Simulation summary

Rh2InSn(100) surface (space group No. 139), 4.4 Å film by WC → density of states N(E) averaged over approximately EF ± 0.2 eV 0.939 states/eV per atom
La4YSe5 (space group No. 87) by hybrid DFT (HSE06) → density of states N(E) averaged over approximately EF ± 0.2 eV 0.448 states/eV per atom
BaAu2SnSb(100) surface (space group No. 119), 4.7 Å film by DFT (r2SCAN) → density of states N(E) averaged over approximately EF ± 0.2 eV 0.524 states/eV per atom
RhGa4(101) surface (space group No. 114), 7.9 Å film by MS-B86bl (remark: doubtful) → density of states N(E) averaged over approximately EF ± 0.2 eV 0.244 states/eV per atom